{"compound": "reaction MoF* + H* → Mo* + HF* on Si-terminated hexagonal MoSi2(10-11)", "method": "rev-vdW-DF2", "remark": "the saddle is only one stage's, and another may be higher; DFT didn't follow the whole path", "transition-state Mo–F bond length for the bond being broken [Å]": 3.55, "F-H separation at the saddle point for the nascent bond [Å]": 0.94, "ν‡ (magnitude of the imaginary frequency, fixed slab) [1/cm]": 41, "Q_ads^TS (Bader, net) [e]": 0.26, "ZPE(TS) − ZPE(reactant state) [eV]": 0.03}
{"compound": "the reaction MoOF4* → MoOF3* + F* on Mo(110)", "method": "rev-vdW-DF2", "remark": "it probably has a faster way to split", "transition-state Mo–F bond length for the bond being broken [Å]": 2.42, "ν‡ (magnitude of the imaginary frequency, fixed slab) [1/cm]": 146, "Q_ads^TS (Bader, net) [e]": -2.38, "ZPE(TS) − ZPE(reactant state) [eV]": -0.02}
{"compound": "Langmuir–Hinshelwood reaction between Mo(NH2)F3* and H* giving Mo(NH2)F2* and HF* on Mo/N-terminated beta-Mo2N(001)", "method": "rev-vdW-DF2", "transition-state Mo–F bond length for the bond being broken [Å]": 3.11, "F-H separation at the saddle point for the nascent bond [Å]": 0.98, "ν‡ (magnitude of the imaginary frequency, fixed slab) [1/cm]": 47, "Q_ads^TS (Bader, net) [e]": -1.03, "ZPE(TS) − ZPE(reactant state) [eV]": 0.07}
{"compound": "MoF5* + SiH3* → MoF4* + SiH3F* on Mo3Si(110) (Si termination)", "method": "rev-vdW-DF2", "transition-state Mo–F bond length for the bond being broken [Å]": 2.70, "F-Si separation at the saddle point for the nascent bond [Å]": 2.06, "ν‡ (magnitude of the imaginary frequency, fixed slab) [1/cm]": 231, "Q_ads^TS (Bader, net) [e]": -2.26, "ZPE(TS) − ZPE(reactant state) [eV]": 0.00}